Simulation summary

We ran PBE on the Pb_Al defect in C11b Cr2Al (space group I4/mmm, tetragonal) (1 in 9) and found that its substitution energy is 2.53 eV.
We ran SevenNet-l3i5 (machine-learned potential) on ordered In0.5GaAl0.5O3 (space group R3, rhombohedral) and found that its formation energy is -2.02 eV/atom.
When ordered Mg0.5Cd0.5F2(100) surface (space group Cmmm, orthorhombic) (7.0 Å film) is calculated with PBEsol, the ionization energy is 8.48 eV.
We ran PBEsol on the V_W^{0} defect in WO3 (tungstic oxide) (space group P4/nmm, tetragonal) (32-atom cell) and found that its net spin moment of the cell is 4 μB and its largest spin moment on one atom is 2.105 μB.
We ran PBE on TiCrN2 (space group P4/mmm, tetragonal) and found that its density of states within about 0.4 eV of the Fermi level is 0.386 states/eV per atom, its spin polarisation near the Fermi level is 3.96 % and its largest spin moment on one atom is 2.299 μB.
When ordered ZnSe0.25S0.75 (space group Cm, monoclinic) is calculated with r²SCAN, the volume is 20.2 Å³/atom.
We ran PBEsol on the In_As^{0} defect (next to 2 Al and 2 Ga) in ordered In0.5Ga0.25Al0.25As (space group Pmm2, orthorhombic) (32-atom cell, from the pure elements) and found that its formation energy is 2.54 eV.
We ran PBE on the Ni_Pt defect in PtCu2 (space group P-3m1, trigonal) (1 in 9) and found that its density of states within about 0.4 eV of the Fermi level is 0.424 states/eV per atom.